DFT results

AM05 predicts that zinc-blende Si0.5Ge0.5 in #216 has an ω_max(Γ) of the simulation cell of 411.4 cm^-1 and a mixing energy relative to Ge and Si in the Fd-3m structure of 20.56 meV atom⁻¹.
DFT (LDA) gives ordered Sn0.25Ge0.75Se in #221 an ω_max(Γ) of the simulation cell of 148.0 cm^-1.
optB88-vdW gives B3 beryllium sulfide (remark: doubtful) an ω_max(Γ) of the simulation cell of 794.0 cm^-1.
DFT-PBEsol gives Al2In2AsSb3 in Amm2 an ω_max(Γ) of the simulation cell of 315.2 cm^-1 and a mixing enthalpy with respect to Amm2 Al4AsSb3 and Amm2 In4AsSb3 of 7.055 meV atom⁻¹.
MACE-MPA-0 (machine-learned potential) predicts that ordered ZrGe0.5Si1.5N4 in #6 has an ω_max(Γ) of the simulation cell of 757.9 cm^-1.
GFN1-xTB (tight binding) predicts that ordered Al0.75Ga0.25P in #215 has an ω_max(Γ) of the simulation cell of 369.1 cm^-1 and a mixing enthalpy with respect to F-43m AlP and F-43m GaP of -35.37 meV atom⁻¹.
DFT-PBE predicts that a nanosheet of B2CS has an ω_max(Γ) of the simulation cell of 995.2 cm^-1.
SevenNet-0 (machine-learned potential) gives ordered PbSe0.5S0.5 in #123 an ω_max(Γ) of the simulation cell of 69.31 cm^-1 and a mixing enthalpy with respect to Fm-3m PbS and Fm-3m PbSe of 10.97 meV atom⁻¹.